Formula & Space group & Theory & Result \\
\hline
NaInTe2 & I4/mcm & r2SCAN+rVV10 & ρ 5.29 g/cm^3; energy relative to competing phases -20 meV per atom; cohesive energy 2.93 eV/atom \\
orthorhombic MgGe2O5 & Pnma, #62 & r2SCAN & ρ 4.36 g/cm^3; energy relative to competing phases 71 meV per atom; cohesive energy 5.04 eV/atom \\
trigonal TiVMn3Fe4Si3 & P3m1, #156 & r2SCAN & ρ 7.19 g/cm^3; energy relative to competing phases 27 meV per atom; cohesive energy 4.69 eV/atom; total density of states (TDOS) at E_F 0.20 per eV per atom \\
Li2AgAu & Fm-3m & PBEsol & ρ 9.07 g/cm^3; energy relative to competing phases -7 meV per atom; total density of states (TDOS) at E_F 0.28 per eV per atom \\
D019 WCo3 & P63/mmc, #194 & r2SCAN & ρ 13.02 g/cm^3; energy relative to competing phases 88 meV per atom; cohesive energy 5.45 eV/atom; total density of states (TDOS) at E_F 0.67 per eV per atom \\
cubic IrPTe & P213, #198 & r2SCAN & ρ 10.45 g/cm^3; energy relative to competing phases 7 meV per atom; cohesive energy 4.84 eV/atom \\
cubic Ti6Ga2O & Fm-3m, #225 & r2SCAN & ρ 5.55 g/cm^3; energy relative to competing phases 27 meV per atom; cohesive energy 5.02 eV/atom \\
triclinic Na4Li2GeSbS2 & P1, #1 & vdW-DF3-opt2 & ρ 2.62 g/cm^3; energy relative to competing phases 128 meV per atom \\
tetragonal Nd2Bi & I4/mmm, #139 & r2SCAN+rVV10 & ρ 8.69 g/cm^3; energy relative to competing phases -3 meV per atom; total density of states (TDOS) at E_F 0.81 per eV per atom \\
rhombohedral CaZn2Ga2P4 & R-3m, #166 & r2SCAN & ρ 3.98 g/cm^3; energy relative to competing phases 114 meV per atom; cohesive energy 3.28 eV/atom \\
monoclinic MgZnSi2P4 & P21, #4 & r2SCAN+rVV10 & ρ 2.83 g/cm^3; energy relative to competing phases 17 meV per atom; cohesive energy 3.85 eV/atom \\
cubic RuBi3 & Im-3, #204 & r2SCAN & ρ 10.56 g/cm^3; cohesive energy 3.16 eV/atom; total density of states (TDOS) at E_F 1.067 per eV per atom \\